First-principles data

crystal & space group & method & result \\
\hline
Sr2Ag4Zn3Sn & P-4m2 & r²SCAN & maximum ρλ over the transport axes 25.4 ×10⁻¹⁶ Ω m² \\
Ba2SbO2SI & P21/m & HSE06 & calculated bandgap energy 3.48 eV \\
BaSn3Te4 & Cmmm & r2SCAN+rVV10 & Ba-site V_zz -1.44 ×10²¹ V/m²; Ba-site field-gradient asymmetry parameter 0.53; abs(C_Q) for Ba 8.21 MHz; maximum barium nuclear quadrupole resonance (NQR) frequency 4.29 MHz \\
MnNi2Pd9 & P4/mmm & r²SCAN & magnetic moment 0.78 μB per atom \\
Ba4CaF10 & I4/m & r2SCAN with spin–orbit coupling & magnitude of the valence-band spin splitting 0.00 meV; k-linear spin-splitting coefficient of the valence band 0.00 eV Å; SOC-induced conduction-band spin splitting 0.00 meV; spin-splitting parameter α of the conduction band 0.00 eV Å \\
MgTiIn2 & P4/mmm & r²SCAN & real dielectric function ε_1(633 nm) 8.3; optical dielectric constant (imaginary part, 633 nm) 31 \\
Ti2NiPdCu2In2 & P-4m2 & r²SCAN & 3d-projected electron count per Ti site in the occupied bands 2.9; normalized first moment of the occupied Ti 3d projected density of states about E_F -1.87 eV; 3d-projected electron count per Ni site in the occupied bands 8.9; normalized first moment of the occupied Ni 3d projected density of states about E_F -1.94 eV; 4d-projected electron count per Pd site in the occupied bands 9.3; normalized first moment of the occupied Pd 4d projected density of states about E_F -3.69 eV \\
RbTmS2 & R-3m & r2SCAN+rVV10 shifted to the HSE06 gap & refractive index for 589 nm light polarised normal to the c axis 2.26; c-axis refractive index at 589 nm 2.17 \\
Fe2TeO6 (iron tellurate) & P42/mnm & r2SCAN+U & average Bader volume of Fe 7.6 Å^3; average Bader volume of Te 8.5 Å^3; average Bader volume of O 12.3 Å^3 \\
NbRh4Pt4 & I4/mmm & r²SCAN & L* (CIELAB colour) 86; a* -1; b* value -1; chroma (C*_ab) 1 \\
CaAuIn & Pnma & r²SCAN & optical reflectivity R at 450 nm 59 %; optical reflectivity R at 550 nm 57 %; optical reflectivity R at 633 nm 50 %; optical reflectivity R at 650 nm 49 % \\
Ba7Pd(BO3)6 & R-3 & r2SCAN with spin–orbit coupling & magnitude of the valence-band spin splitting 0.00 meV; k-linear spin-splitting coefficient of the valence band 0.00 eV Å; SOC-induced conduction-band spin splitting 0.00 meV; spin-splitting parameter α of the conduction band 0.00 eV Å \\
MnPt2Au & I4/mmm & r²SCAN & absorptive part of the interband relative permittivity at 3 eV 13; absorptive part of the interband relative permittivity at 5 eV 5.3 \\
Y5Cu2Zn & I4/mcm & r²SCAN & magnetisation μ_0M 0.039 T; P(E_F) 7 % \\
Li2EuSiO4 & P3121 & HSE06 & calculated bandgap energy 2.40 eV \\
MgVRhIr & P4mm & r²SCAN & real dielectric function ε_1(633 nm) 4.8; optical dielectric constant (imaginary part, 633 nm) 25 \\
FrAgGeF6 & P312 & HSE06 & calculated bandgap energy 4.97 eV \\
CsGdS2 & R-3m & r2SCAN+rVV10 & shear modulus 27.4 GPa; tensile modulus 68.7 GPa; negative ratio of transverse to axial strain 0.25; mass per unit volume 5.02 g cm⁻³; hydrostatic bulk modulus 46.1 GPa; universal anisotropy index A^U 0.63 \\
MgZr3Ti2 & P4/mmm & r²SCAN & B_0 82 GPa \\
CuIn2SeS3 & P1 & r²SCAN & shear modulus 12.0 GPa; tensile modulus 32.5 GPa; negative ratio of transverse to axial strain 0.35; mass per unit volume 4.59 g cm⁻³; hydrostatic bulk modulus 36.5 GPa; universal anisotropy index A^U 3.3 \\
Sc6As2P3Te & C2/m & r²SCAN & plasma frequency ω_p 3.15 eV; Fermi velocity v_F (rms) 6.33 ×10⁵ m/s; ρ·λ 32.3 ×10⁻¹⁶ Ω m²; ω_p,min 2.74 eV; largest intraband plasma frequency 3.54 eV; ρ_0λ along the best axis 26.7 ×10⁻¹⁶ Ω m² \\
Rb2LiGeBr5 & Cmc21 & r2SCAN+rVV10 & electron effective mass for density of states calculations 1.8 mₑ; N_c at 300 K 6e+19 per cm³; energy separation to the next conduction band 0.03 eV; hole mass 1.5 mₑ; DOS effective mass m*_DOS (holes) 2.2 mₑ; hole effective density of states (Nv) at 300 K 8.4e+19 per cm³ \\
Sr2CuTaO6 & Fm-3m & r²SCAN & electron effective mass m* 3.00 mₑ \\
SrTcN3 & C2/c & r²SCAN & average Bader volume of Sr 17.4 Å^3; average Bader volume of Tc 12.5 Å^3; average Bader volume of N 17.6 Å^3 \\